{"formula": "GeO2 on (001) germanium", "case": "Ge atom (bonded to 3 O at 1.76 Å and 1 Ge at 2.42 Å; 0.3 Å into the amorphous GeO2 from the interface) in a stack", "xc": "HSE06 ΔSCF", "remark": "atoms' shifts narrowly missed their lab check; one small model of the interface; includes this model's interface dipole", "germanium 2p binding energy minus its average over the interior of the Ge layer [eV]": 1.34}